gas-phase reaction Zn(SiCl3)Cl → ZnCl + SiCl3 by a collision-limit estimate on PBE0-D3(BJ) (remark: not checked against measurements) → log₁₀ of the upper-bound high-pressure-limit rate coefficient in s⁻¹ at 200 °C -12.8, log₁₀ of the upper-bound high-pressure-limit rate coefficient in s⁻¹ at 300 °C -7.3, log₁₀ of the upper-bound high-pressure-limit rate coefficient in s⁻¹ at 400 °C -3.5
the gas-phase reaction BCl2(acac) → BCl2 + acac, acac: acetylacetonato by a collision-limit estimate on PBE0-D3(BJ) (remark: not checked against measurements) → log₁₀ of the upper-bound high-pressure-limit rate coefficient in s⁻¹ at 200 °C -39.5, log₁₀ of the upper-bound high-pressure-limit rate coefficient in s⁻¹ at 300 °C -28.9, log₁₀ of the upper-bound high-pressure-limit rate coefficient in s⁻¹ at 400 °C -21.5
gas-phase reaction LaHCl2 → LaCl2 + H by a collision-limit estimate on PBE0-D3(BJ) (remark: not checked against measurements) → log₁₀ of the upper-bound high-pressure-limit rate coefficient in s⁻¹ at 200 °C -14.9, log₁₀ of the upper-bound high-pressure-limit rate coefficient in s⁻¹ at 300 °C -9.5, log₁₀ of the upper-bound high-pressure-limit rate coefficient in s⁻¹ at 400 °C -5.8
gas-phase reaction ZnH(iBu) → ZnH + iBu by a collision-limit estimate on PBE0-D3(BJ) (remark: not checked against measurements) → log₁₀ of the upper-bound high-pressure-limit rate coefficient in s⁻¹ at 200 °C -12.0, log₁₀ of the upper-bound high-pressure-limit rate coefficient in s⁻¹ at 300 °C -6.6, log₁₀ of the upper-bound high-pressure-limit rate coefficient in s⁻¹ at 400 °C -2.9
the gas-phase reaction Ir(acac)(CO)2 → Ir(acac)(CO) + CO, acac: acetylacetonato by a collision-limit estimate on ωB97M(2)//PBE0-D3(BJ) (remark: not checked against measurements) → log₁₀ of the upper-bound high-pressure-limit rate coefficient in s⁻¹ at 200 °C -13.8, log₁₀ of the upper-bound high-pressure-limit rate coefficient in s⁻¹ at 300 °C -8.1, log₁₀ of the upper-bound high-pressure-limit rate coefficient in s⁻¹ at 400 °C -4.2
gas-phase reaction Sr(iPrCp)2 → Sr(iPrCp) + iPrCp by a collision-limit estimate on CCSD(T)//PBE0-D3(BJ) (remark: not checked against measurements) → log₁₀ of the upper-bound high-pressure-limit rate coefficient in s⁻¹ at 200 °C -21.2, log₁₀ of the upper-bound high-pressure-limit rate coefficient in s⁻¹ at 300 °C -13.9, log₁₀ of the upper-bound high-pressure-limit rate coefficient in s⁻¹ at 400 °C -8.7
gas-phase reaction [Be(OiPr)2]2 → 2 Be(OiPr)2 by a collision-limit estimate on PBE0-D3(BJ) (remark: not checked against measurements) → log₁₀ of the upper-bound high-pressure-limit rate coefficient in s⁻¹ at 200 °C -5.1, log₁₀ of the upper-bound high-pressure-limit rate coefficient in s⁻¹ at 300 °C -0.4, log₁₀ of the upper-bound high-pressure-limit rate coefficient in s⁻¹ at 400 °C 3.0
gas-phase reaction SbMe2(SiMe3) → SbMe2 + SiMe3 by a collision-limit estimate on PBE0-D3(BJ) (remark: not checked against measurements) → log₁₀ of the upper-bound high-pressure-limit rate coefficient in s⁻¹ at 200 °C -8.6, log₁₀ of the upper-bound high-pressure-limit rate coefficient in s⁻¹ at 300 °C -3.9, log₁₀ of the upper-bound high-pressure-limit rate coefficient in s⁻¹ at 400 °C -0.6